Simulation summary

Formula; Symmetry; System; Method; Remark; Result
RhNi₃CuAl₅; P4mm; -; SevenNet-0 (machine-learned potential); -; ΔHf -0.7 eV per atom
gallium(II) selenide (GaSe); -; two-dimensional crystal; GGA-PBEsol; without LO-TO splitting; ω_max(Γ) 313 cm-1